{"compound": "ordered Mg₀.₈Cd₀.₂Te", "space_group": "I4̄", "method": "r2SCAN with independent particles and G0W0's gap, where absorption reaches 1 per μm", "photon energy at which the absorption coefficient reaches 1 μm⁻¹ [eV]": 3.65}
{"compound": "NSi₃W₅ (0001) surface", "space_group": "P6₃/mcm", "method": "r²SCAN", "vacuum work function [eV]": 4.44}